Simulation summary

Within r2SCAN, a neutral vacant O site (Va_O) in Zn₂As₂O₇ in No. 15 (O-rich) is found to have a formation energy of 2.14 eV.

Within r2SCAN+rVV10, As₂SeS₂ (100) in No. 14 is found to have a surface energy γ of 0.17 J m-2.

The (11-21) surface of B3S3Cl3 in P63/m was studied in r2SCAN+rVV10, where its surface energy γ equals 0.10 J m-2.

Cu₁₇SiP₉ in No. 119 was studied in r2SCAN, where its magnetic moment per atom equals 0.00 μB/atom.

Within HSE06, HgCrO₄ in No. 63 is found to have a theoretical band-gap energy of 2.73 eV.

CdZnBe₂Te₄ in No. 82 was studied in r2SCAN, where its bulk modulus K equals 51 GPa.

K₂BaGa₄Si₈Te₂₄ in No. 16 was studied in HSE06, where its theoretical Eg^dir equals 0.86 eV.

Within r2SCAN, HfWC₂ in No. 194 is found to have a ρ_calc of 14.35 g/cm³, a crystal binding energy relative to isolated atoms of 8.03 eV per atom and a density of states at the Fermi energy of 0.025 per eV per atom.